Task: estimate the LAK with a full core hole on r²SCAN geometries result for an O atom (of a hydroxyl; neighbours Zn at 2.01 Å (which has 4 O), In at 2.10 Å (5 O), In at 2.54 Å (6 O); H at 0.997 Å; 1.0 Å from the defect) at interstitial H (charge +1; as a hydroxyl; nearest metals Zn at 2.3 Å, Zn at 2.5 Å, In at 2.8 Å, In at 2.8 Å and In at 3.0 Å) in amorphous indium-zinc oxide (1:3 In:Zn) (remark: such values missed their lab check; a learned potential made the glass; includes a lasting rearrangement of the glass).
Answer: O K-edge absorption onset shift relative to the same atom without the defect 1.54 eV and O K-edge XANES centroid shift (same atom, with defect minus without) 1.30 eV

Task: estimate the ωB97M-V/SMD//B3LYP-D4 result for the second transition state of water-phase Si-N scission in the silicon nitride model Si(NH2)3-NH2 by F⁻ (2 further explicit waters, etchant at 1 mol/L, associative path; at this point: H transfer).
Answer: WBI(Si–N_leaving) 0.52, IAO partial charge of the central Si 1.74 e and leaving-nitrogen IAO charge -0.91 e

Task: estimate the PBEsol on r²SCAN geometries result for Nb on Hf's site at the coherent twin boundary through the cations on (111) in HfN (space group Fm-3m) (remark: not checked against measurements; the reference site may not be converged).
Answer: E_seg at the site nearest the fault plane, negative for binding -0.022 eV

Task: estimate the HSE06 result for Ni_B in cubic BN (space group F-43m, cubic) (charge +1, spin 1, about Cs symmetry, nucleus: N with 3 B at 1.53 to 1.55 Å and 1 Ni at 1.77 Å, 1.77 Å from the atom with the most spin).
Answer: local p-channel spin population (PAW-sphere projection) 0.187 electrons

Q: What does binary-encounter-Bethe (BEB) theory on G0W0 levels//ωB97X-D3(BJ) give for gaseous B(SH)2 (name: bis(sulfanyl)boron) (remark: not checked against measurements)?
A: The rate coefficient for ionization by electron impact (Maxwell–Boltzmann distribution, k_BT_e = 2 eV) is 4.6e-16 m³/s, the rate coefficient for ionization by electron impact (Maxwell–Boltzmann distribution, k_BT_e = 3 eV) is 3.2e-15 m³/s, the rate coefficient for ionization by electron impact (Maxwell–Boltzmann distribution, k_BT_e = 5 eV) is 1.8e-14 m³/s and the rate coefficient for ionization by electron impact (Maxwell–Boltzmann distribution, k_BT_e = 10 eV) is 8.5e-14 m³/s.

Task: estimate the HSE06-D3(BJ)//r²SCAN+rVV10 result for the reaction BaCl* + F* → Ba vacancy + BaFCl(g) at a top Ba atom (originally bonded to 7 F) on (111) BaF2 (surface unit cell of 1.48 nm²) (remark: not checked against measurements).
Answer: energy to desorb the etch product 5.97 eV

Q: What does optB88-vdW//rev-vdW-DF2 give for NbCl5 on Si-terminated NbSi2(10-12) with 9.8 H atoms per nm² preadsorbed (1.53 nm² surface supercell) (remark: the same calculation in rev-vdW-DF2 missed its lab check on clean surfaces; the surface itself rearranges; the layer rearranges into a higher form than its reference, and a lower one may exist)?
A: The chemisorption or physisorption energy (negative if bound) is -1.46 eV.

Q: What does RPBE//rev-vdW-DF2 give for SiH2CH3 adsorbed on Si-terminated tetragonal MoSi2(112) precovered with 3.6 (Cp) per nm² (1.65 nm² surface supercell) (remark: the same calculation in rev-vdW-DF2 missed its lab check on clean surfaces; the layer rearranges into a higher form than its reference, and a lower one may exist; the search may have missed a lower arrangement of the layer)?
A: The formation energy taking CH4(g), SiH4(g) and H2(g) as reference states is 1.24 eV.